| Formula | Case | Theory | Remark | Result |
|---|---|---|---|---|
| α-quartz SiO2(0001) with 9.7 geminal silanols per nm² | ordered monolayer of the aminosilane C15H35NOSi (O-H* + R-SiMe2(NMe2) → O-SiMe2R* + HNMe2, R = 11-hydroxyundecyl), 2.44 molecules per nm², 2 per cell | rev-vdW-DF2 | this kind of calculation missed its lab check | coating thickness t (highest atom of the surface before coating to highest atom of the monolayer, H ignored) 9.6 Å |
| gas-phase dissociation GeH(OMe)2⁻ → Ge(OMe)2 + H⁻ | - | ωB97M-V//ωB97X-D3(BJ) | not checked against measurements | dissociation energy D_0 2.41 eV |
| amorphous phase of In-Ga-Zn-O with 1:1:2 cation stoichiometry | Zn atom (neighbours O at 1.97, 2.03 and 2.11 Å; H at 1.64 Å; nearest metal Zn at 2.77 Å; 1.64 Å from the defect) at interstitial H (charge -1; as H on metal; nearest metals Zn at 1.6 Å, Zn at 1.9 Å, Zn at 2.6 Å, Ga at 2.8 Å and Zn at 3.2 Å) | LAK on r²SCAN geometries | such values missed their lab check; a learned potential made the glass; usually not the lowest form at this charge | C_Q (e²qQ/h) of ⁶⁷Zn 44.8 MHz; electric field gradient asymmetry parameter 0.28 |
| amorphous phase of In-Ga-Zn-O with 2:3:1 cation stoichiometry | O atom (bonded to 2 Ga and 1 Zn; to 1 In, 1 Ga and 1 Zn without the defect; 3.64 Å from the defect) at an O vacancy (charge 0; the missing O was bonded to 1 In and 3 Ga; nearest metals In at 1.8 Å, Ga at 2.0 Å, Ga at 2.3 Å, Ga at 2.3 Å and Zn at 3.5 Å) | HSE06 on r²SCAN geometries | such values missed their lab check; a learned potential made the glass | oxygen-17 quadrupolar coupling C_Q 5.17 MHz |